Computed values

| compound | system | functional | remark | result |
|---|---|---|---|---|
| the reaction Ir(Cp)* → Ir(cyclo[CCHCHCHCH])* + H* on Si-terminated IrSi(011) (axes b < a < c) | - | harmonic transition-state theory on RPBE//rev-vdW-DF2 | - | base-10 logarithm of the forward reaction rate constant in s⁻¹ at 200 °C -7.0; base-10 logarithm of the forward reaction rate constant in s⁻¹ at 300 °C -3.6; base-10 logarithm of the forward reaction rate constant in s⁻¹ at 400 °C -1.3; 300 °C reverse rate constant per site at unit coverages, log10(k/s⁻¹) 4.8 |
| the reaction Al(C2H5)(CH3)* → Al(C2H5)* + CH3* on Al-terminated Al3Ta(110) | - | harmonic transition-state theory on r2SCAN+rVV10//rev-vdW-DF2 | the same calculation in rev-vdW-DF2 missed its lab check on barriers; the saddle has no imaginary mode on a rigid slab | base-10 logarithm of the forward reaction rate constant in s⁻¹ at 200 °C 7.8; base-10 logarithm of the forward reaction rate constant in s⁻¹ at 300 °C 8.5; base-10 logarithm of the forward reaction rate constant in s⁻¹ at 400 °C 9.0; 300 °C reverse rate constant per site at unit coverages, log10(k/s⁻¹) 11.0 |
| reaction Ru(EtCp)(dmpd)* → Ru(CH3C(CH)CHC(CH2)CH3)(EtCp)* + H* on Ru(0001) precovered with 5.0 O per nm² | 1.59 nm² cell, dmpd: 2,4-dimethylpentadienyl | harmonic transition-state theory on r2SCAN+rVV10//rev-vdW-DF2 | the same calculation in rev-vdW-DF2 missed its lab check on clean surfaces' barriers; may be too fast, as any rise to the separated fragments isn't counted | base-10 logarithm of the forward reaction rate constant in s⁻¹ at 200 °C 9.5; base-10 logarithm of the forward reaction rate constant in s⁻¹ at 300 °C 10.1; base-10 logarithm of the forward reaction rate constant in s⁻¹ at 400 °C 10.5 |
| reaction Mo(N(CH3)2)4(NH2)* → Mo(N(CH3)2)4(NH)* + H* on Mo/N-terminated β-Mo2N(001) | - | harmonic transition-state theory on rev-vdW-DF2 | this method missed its lab check on barriers | base-10 logarithm of the forward reaction rate constant in s⁻¹ at 200 °C 2.7; base-10 logarithm of the forward reaction rate constant in s⁻¹ at 300 °C 4.5; base-10 logarithm of the forward reaction rate constant in s⁻¹ at 400 °C 5.8; 300 °C reverse rate constant per site at unit coverages, log10(k/s⁻¹) -1.4 |
| reaction Rh(EtCp)* + O* → Rh* + cyclo[C(CH2CH3)(O)CHCHCHCH]* on Rh(111) | - | harmonic transition-state theory on rev-vdW-DF2 | this method missed its lab check on barriers; the saddle is only one stage's, and another may be higher; a much lower path may exist; DFT didn't follow the whole path | log10(k_f/s⁻¹) at 200 °C, per site at unit coverages -6.8; log10(k_f/s⁻¹) at 300 °C, per site at unit coverages -3.5; log10(k_f/s⁻¹) at 400 °C, per site at unit coverages -1.2; 300 °C reverse rate constant per site at unit coverages, log10(k/s⁻¹) 7.8 |
| the reaction CF3C(O)CC(CF3)O* → CF2C(O)CC(CF3)O* + F* on Ir(211) | - | harmonic transition-state theory on RPBE//rev-vdW-DF2 | - | base-10 logarithm of the forward reaction rate constant in s⁻¹ at 200 °C 1.0; base-10 logarithm of the forward reaction rate constant in s⁻¹ at 300 °C 3.1; base-10 logarithm of the forward reaction rate constant in s⁻¹ at 400 °C 4.6; 300 °C reverse rate constant per site at unit coverages, log10(k/s⁻¹) 0.5 |
| reaction Mo(CH2CHCH2)(Cp)* → Mo(Cp)* + CH2CHCH2* on Mo(321) | - | harmonic transition-state theory on rev-vdW-DF2 | this method missed its lab check on barriers | base-10 logarithm of the forward reaction rate constant in s⁻¹ at 200 °C 1.8; base-10 logarithm of the forward reaction rate constant in s⁻¹ at 300 °C 4.0; base-10 logarithm of the forward reaction rate constant in s⁻¹ at 400 °C 5.5; 300 °C reverse rate constant per site at unit coverages, log10(k/s⁻¹) 2.6 |
| Ti(HCl)(NH2)Cl* → Ti(NH2)Cl* + HCl* on N/Ti-terminated TiN(100) | - | harmonic transition-state theory on RPBE//rev-vdW-DF2 | freeing the products takes more than this barrier; a reactant or product has no intact minimum; further bonds break past the saddle | base-10 logarithm of the forward reaction rate constant in s⁻¹ at 200 °C 12.9; base-10 logarithm of the forward reaction rate constant in s⁻¹ at 300 °C 12.8; base-10 logarithm of the forward reaction rate constant in s⁻¹ at 400 °C 12.8 |
| surface reaction CH3C(CH2)N* + O* ⟶ CH3C(CH)N* + OH* on the W(110) slab | - | harmonic transition-state theory on r2SCAN+rVV10//rev-vdW-DF2 | the same calculation in rev-vdW-DF2 missed its lab check on barriers | log10(k_f/s⁻¹) at 200 °C, per site at unit coverages -0.2; log10(k_f/s⁻¹) at 300 °C, per site at unit coverages 2.1; log10(k_f/s⁻¹) at 400 °C, per site at unit coverages 3.8; 300 °C reverse rate constant per site at unit coverages, log10(k/s⁻¹) 8.6 |
| AlHI2* dissociation to AlI2* + H* at the (111) surface of copper | - | harmonic transition-state theory on rev-vdW-DF2 | this method missed its lab check on barriers | base-10 logarithm of the forward reaction rate constant in s⁻¹ at 200 °C 10.2; base-10 logarithm of the forward reaction rate constant in s⁻¹ at 300 °C 10.7; base-10 logarithm of the forward reaction rate constant in s⁻¹ at 400 °C 11.0; 300 °C reverse rate constant per site at unit coverages, log10(k/s⁻¹) 12.0; log10 of the reactive sticking coefficient at 300 °C 0.0 |
| the reaction Ni(CH3C(O)CHC(CH2)O)* → Ni* + CH3C(O)CHC(CH2)O* on Si-terminated NiSi2(111) | - | harmonic transition-state theory on r2SCAN+rVV10//rev-vdW-DF2 | the same calculation in rev-vdW-DF2 missed its lab check on barriers; the saddle has no imaginary mode on a rigid slab; the surface itself rearranges; the barrier may be too low, as DFT didn't follow the whole path; an earlier saddle may be higher | base-10 logarithm of the forward reaction rate constant in s⁻¹ at 200 °C 1.4; base-10 logarithm of the forward reaction rate constant in s⁻¹ at 300 °C 3.2; base-10 logarithm of the forward reaction rate constant in s⁻¹ at 400 °C 4.6; 300 °C reverse rate constant per site at unit coverages, log10(k/s⁻¹) 4.2 |
| the reaction HCO* → CH* + O* on Si-terminated tetragonal MoSi2(112) | - | harmonic transition-state theory on r2SCAN+rVV10//rev-vdW-DF2 | the same calculation in rev-vdW-DF2 missed its lab check on barriers | base-10 logarithm of the forward reaction rate constant in s⁻¹ at 200 °C 3.5; base-10 logarithm of the forward reaction rate constant in s⁻¹ at 300 °C 5.2; base-10 logarithm of the forward reaction rate constant in s⁻¹ at 400 °C 6.4 |
| Cl atom transfer from adsorbed SiCl3CH3 to the Si-terminated (112) surface of tetragonal WSi2, leaving SiCl2CH3* | - | harmonic transition-state theory on rev-vdW-DF2 | this method missed its lab check on barriers | base-10 logarithm of the forward reaction rate constant in s⁻¹ at 200 °C 5.6; base-10 logarithm of the forward reaction rate constant in s⁻¹ at 300 °C 6.8; base-10 logarithm of the forward reaction rate constant in s⁻¹ at 400 °C 7.7; 300 °C reverse rate constant per site at unit coverages, log10(k/s⁻¹) -4.9; log10 of the reactive sticking coefficient at 300 °C -5.8 |
| Cl* + Si2H6* → HCl* + SiH3SiH2* on Ru/Si-terminated CsCl-type RuSi(110) | - | harmonic transition-state theory on rev-vdW-DF2 | this method missed its lab check on barriers; an adsorbate has partly split | log10(k_f/s⁻¹) at 200 °C, per site at unit coverages 4.9; log10(k_f/s⁻¹) at 300 °C, per site at unit coverages 6.6; log10(k_f/s⁻¹) at 400 °C, per site at unit coverages 7.6 |
| dissociation of adsorbed CH2N into HCN* and H* on Si-terminated C54 TiSi2(111) | - | harmonic transition-state theory on rev-vdW-DF2 | this method missed its lab check on barriers | base-10 logarithm of the forward reaction rate constant in s⁻¹ at 200 °C 8.4; base-10 logarithm of the forward reaction rate constant in s⁻¹ at 300 °C 9.2; base-10 logarithm of the forward reaction rate constant in s⁻¹ at 400 °C 9.7; 300 °C reverse rate constant per site at unit coverages, log10(k/s⁻¹) 9.3 |
| CHCHCH* → C2H2* + CH* on Si-terminated TaSi2(10-12) | - | harmonic transition-state theory on optB88-vdW//rev-vdW-DF2 | the same calculation in rev-vdW-DF2 missed its lab check on barriers; the surface itself rearranges | base-10 logarithm of the forward reaction rate constant in s⁻¹ at 200 °C 4.5; base-10 logarithm of the forward reaction rate constant in s⁻¹ at 300 °C 6.0; base-10 logarithm of the forward reaction rate constant in s⁻¹ at 400 °C 7.1; 300 °C reverse rate constant per site at unit coverages, log10(k/s⁻¹) 7.1 |
| the reaction Ru(tmm)(CO)2* → Ru(tmm)(CO)* + CO* on Al-terminated RuAl(100) | tmm: trimethylenemethane | harmonic transition-state theory on r2SCAN+rVV10//rev-vdW-DF2 | the same calculation in rev-vdW-DF2 missed its lab check on barriers; a bond is so stretched that an adsorbate may be little more than its pieces; the barrier may be far too high, as the path may not begin at the reactant's lowest pose | base-10 logarithm of the forward reaction rate constant in s⁻¹ at 200 °C -2.9; base-10 logarithm of the forward reaction rate constant in s⁻¹ at 300 °C -0.3; base-10 logarithm of the forward reaction rate constant in s⁻¹ at 400 °C 1.5 |
| elementary step C2H2* → 2CH* on NiSi(111) (Ni/Si-terminated) | - | harmonic transition-state theory on r2SCAN+rVV10//rev-vdW-DF2 | the same calculation in rev-vdW-DF2 missed its lab check on barriers | base-10 logarithm of the forward reaction rate constant in s⁻¹ at 200 °C -4.9; base-10 logarithm of the forward reaction rate constant in s⁻¹ at 300 °C -1.7; base-10 logarithm of the forward reaction rate constant in s⁻¹ at 400 °C 0.5; 300 °C reverse rate constant per site at unit coverages, log10(k/s⁻¹) -1.2; log10 of the reactive sticking coefficient at 300 °C 0.0 |
| the reaction SiH3N(C(CH3)(NCH3))(CH3)* → SiH2N(C(CH3)(NCH3))(CH3)* + H* on Si-terminated CoSi2(111) | - | harmonic transition-state theory on optB88-vdW//rev-vdW-DF2 | the same calculation in rev-vdW-DF2 missed its lab check on barriers; the saddle is mainly another motion than the bond's breaking | base-10 logarithm of the forward reaction rate constant in s⁻¹ at 200 °C 7.2; base-10 logarithm of the forward reaction rate constant in s⁻¹ at 300 °C 8.1; base-10 logarithm of the forward reaction rate constant in s⁻¹ at 400 °C 8.7; 300 °C reverse rate constant per site at unit coverages, log10(k/s⁻¹) -3.7; log10 of the reactive sticking coefficient at 300 °C -1.5 |
| cleavage of bromine from surface-bound SiBrN(CH3)2, with SiN(CH3)2 and Br both staying adsorbed, on NbSi2(10-12) terminated by silicon | - | harmonic transition-state theory on RPBE//rev-vdW-DF2 | - | base-10 logarithm of the forward reaction rate constant in s⁻¹ at 200 °C 8.5; base-10 logarithm of the forward reaction rate constant in s⁻¹ at 300 °C 9.4; base-10 logarithm of the forward reaction rate constant in s⁻¹ at 400 °C 10.0; 300 °C reverse rate constant per site at unit coverages, log10(k/s⁻¹) 1.7 |
| step HI* + O* → OH* + I* on the (0001) facet of Co | - | harmonic transition-state theory on r2SCAN+rVV10//rev-vdW-DF2 | the same calculation in rev-vdW-DF2 missed its lab check on barriers; no saddle, as the path falls straight to the products | log10(k_f/s⁻¹) at 200 °C, per site at unit coverages 13.0; log10(k_f/s⁻¹) at 300 °C, per site at unit coverages 13.1; log10(k_f/s⁻¹) at 400 °C, per site at unit coverages 13.1; 300 °C reverse rate constant per site at unit coverages, log10(k/s⁻¹) -4.5 |
| CH2NH2* → CH2* + NH2* on the Si-terminated ZrSi2(021) surface (c < a < b) | - | harmonic transition-state theory on optB88-vdW//rev-vdW-DF2 | the same calculation in rev-vdW-DF2 missed its lab check on barriers | base-10 logarithm of the forward reaction rate constant in s⁻¹ at 200 °C -2.7; base-10 logarithm of the forward reaction rate constant in s⁻¹ at 300 °C 0.1; base-10 logarithm of the forward reaction rate constant in s⁻¹ at 400 °C 2.1; 300 °C reverse rate constant per site at unit coverages, log10(k/s⁻¹) -8.6 |
| SiH2Cl* dissociation to SiHCl* + H* over Si-terminated TiSi(210) (lattice constants b < c < a) | - | harmonic transition-state theory on rev-vdW-DF2 | this method missed its lab check on barriers | base-10 logarithm of the forward reaction rate constant in s⁻¹ at 200 °C 10.3; base-10 logarithm of the forward reaction rate constant in s⁻¹ at 300 °C 10.8; base-10 logarithm of the forward reaction rate constant in s⁻¹ at 400 °C 11.2; 300 °C reverse rate constant per site at unit coverages, log10(k/s⁻¹) 11.3 |